First-principles data

zirconium germanate (Cmmm), +1% [100] uniaxial strain by GGA-PBEsol -> energy relative to the unstrained cell 1.010 meV/atom, uniaxial stress, positive in tension 3.271 GPa
WHfO5 (Pmn2_1), +1% (100) biaxial strain by r²SCAN -> energy relative to the unstrained cell 2.772 meV/atom, mean in-plane stress, positive in tension 3.329 GPa
BiInAu4 (R3), -3% (0001) biaxial strain by PET-OMat-S+D3(BJ) (machine-learned potential) -> energy relative to the unstrained cell 15.61 meV/atom, mean in-plane stress, positive in tension -4.259 GPa
Ru2CaSrO6 (I-42m), +0.5% (001) biaxial strain by SevenNet-l3i5 (machine-learned potential) -> energy relative to the unstrained cell 0.381 meV/atom, mean in-plane stress, positive in tension 1.013 GPa
AlBNAs (R3m), -1.5% (10-10) biaxial strain by PET-OMat-S (machine-learned potential) -> energy relative to the unstrained cell 5.950 meV/atom, mean in-plane stress, positive in tension -5.286 GPa
SnSi7 (P3m1), +1% biaxial strain in the (0001) plane by PET-MAD-S 1.6 (machine-learned potential) -> energy relative to the unstrained cell 2.355 meV/atom, mean in-plane stress, positive in tension 1.713 GPa
BaSrHf2O6 (P4/mmm), -1% uniaxial strain along [110] by PET-OMAD-S+D3(BJ) (machine-learned potential) -> energy relative to the unstrained cell 1.041 meV/atom, uniaxial stress, positive in tension -2.437 GPa
ZnO (F-43m), +1.5% biaxial strain in the (111) plane by rigid-ion Morse (force field) -> energy relative to the unstrained cell 4.128 meV/atom, mean in-plane stress, positive in tension 3.733 GPa
AuNi (C2/m), -3% (100) biaxial strain by EAM (force field) -> energy relative to the unstrained cell 21.18 meV/atom, mean in-plane stress, positive in tension -8.596 GPa
ThCr2Si2-type Rh2BaAs2, +2% [100] uniaxial strain by PET-MAD-S 1.6 (machine-learned potential) -> energy relative to the unstrained cell 2.800 meV/atom, uniaxial stress, positive in tension 2.156 GPa
rutile germania, +0.75% [110] uniaxial strain by GGA-PBE -> energy relative to the unstrained cell 0.487 meV/atom, uniaxial stress, positive in tension 2.633 GPa
iron thiogallate, 2D form, biaxial in-plane strain ε = +1.5% by MACE-MPA-0 (machine-learned potential) -> energy relative to the unstrained cell 3.125 meV/atom, mean in-plane stress, positive in tension 2.008 N/m
AlGaInSb3 (P3m1), +2.25% [1-100] uniaxial strain by HSE (remark: doubtful: it includes the strain energy of another functional's geometry) -> energy relative to the unstrained cell 2.547 meV/atom
Nb2HfPb3O9 (Cmmm), -1% (001) biaxial strain by PET-OMat-S (machine-learned potential) -> energy relative to the unstrained cell 3.123 meV/atom, mean in-plane stress, positive in tension -3.639 GPa
rock-salt cadmium sulphide (Fm-3m), (001) plane strained biaxially by +4.5%, remaining dimensions unchanged by GGA-PBEsol -> energy relative to the unstrained cell 39.41 meV/atom, mean in-plane stress, positive in tension 6.534 GPa
NiCoGeSi (P2_1), (001) plane strained biaxially by +2%, remaining dimensions unchanged by GGA-PBEsol (remark: doubtful) -> energy relative to the unstrained cell 11.30 meV/atom